Computed values

## Chevrel-phase Mo3S4, [11-20], [0001] shear strain component = +3%
MACE-MPA-0 (machine-learned potential) results
energy relative to the unstrained cell: 1.104 meV/atom
shear stress: 0.628 GPa

## AuCuFe2O4 in P-6m2, (0001)-plane biaxial strain: -2.4%
r2SCAN results
remark: doubtful
energy relative to the unstrained cell: 11.79 meV/atom

## In4Ga2AlAs7 in C2, (001)-plane biaxial strain: -0.8%
MACE-MPA-0 (machine-learned potential) results
energy relative to the unstrained cell: 0.929 meV/atom
mean in-plane stress, positive in tension: -0.690 GPa

## AlGaTe2 in P4/nmm, (001)-plane biaxial strain: -0.5%
HSE06 results
energy relative to the unstrained cell: 0.335 meV/atom
mean in-plane stress, positive in tension: -0.608 GPa

## VSn in P6/mmm, (10-10) in-plane biaxial strain of +2%, no out-of-plane cell relaxation
SevenNet-l3i5 (machine-learned potential) results
energy relative to the unstrained cell: 12.78 meV/atom
mean in-plane stress, positive in tension: 4.923 GPa

## Ru2Ir3Co in Amm2, +1% [100] uniaxial strain
SevenNet-0 (machine-learned potential) results
energy relative to the unstrained cell: 1.066 meV/atom
uniaxial stress, positive in tension: 2.427 GPa

## LiNbO3-type magnesium titanium trioxide, (0001)-plane biaxial strain: +1%
PET-MAD-S 1.6 (machine-learned potential) results
energy relative to the unstrained cell: 2.419 meV/atom
mean in-plane stress, positive in tension: 3.706 GPa

## Ag7Zr6F31 in R-3, +1% [11-20] uniaxial strain
PBEsol results
energy relative to the unstrained cell: 0.303 meV/atom
uniaxial stress, positive in tension: 0.782 GPa

## Li4CrFe3O8 in P2/m, (001)-plane biaxial strain: -1.6%
PBEsol results
remark: doubtful
energy relative to the unstrained cell: 5.336 meV/atom
mean in-plane stress, positive in tension: -6.166 GPa

## V3Pd2Pt in P4/mmm, +1.6% [110] uniaxial strain
PET-OMat-S (machine-learned potential) results
energy relative to the unstrained cell: 1.669 meV/atom
uniaxial stress, positive in tension: 2.361 GPa

## Cu2Al3 in P-3m1, (10-10) in-plane biaxial strain of +1.6%, no out-of-plane cell relaxation
EAM (force field) results
energy relative to the unstrained cell: 4.274 meV/atom
mean in-plane stress, positive in tension: 2.526 GPa

## H-type lanthanum pyrosilicate in P-1, -1.6% [010] uniaxial strain
PBEsol results
energy relative to the unstrained cell: 1.579 meV/atom
uniaxial stress, positive in tension: -2.487 GPa

## Cu2HgSnTe4 in I-42m, +2.4% uniaxial strain along [001], other dimensions held
PBEsol results
energy relative to the unstrained cell: 3.317 meV/atom
uniaxial stress, positive in tension: 1.565 GPa

## Mo2SSe2Te in P3m1, (0001)-plane biaxial strain: +2%
rev-vdW-DF2 results
energy relative to the unstrained cell: 10.08 meV/atom
mean in-plane stress, positive in tension: 3.850 GPa

## Nb5Te4 in I4/m, [001], [100] shear strain component = +1.12%
SevenNet-l3i5 (machine-learned potential) results
energy relative to the unstrained cell: 0.402 meV/atom
shear stress: 0.516 GPa

## Ti2MoWAg6Al6 in Fmmm, +2.4% uniaxial strain along [010]
PET-OMAD-S (machine-learned potential) results
remark: doubtful: it relaxed to a cell whose proportions differ from the given one's by over 8%
energy relative to the unstrained cell: 2.876 meV/atom
uniaxial stress, positive in tension: 2.864 GPa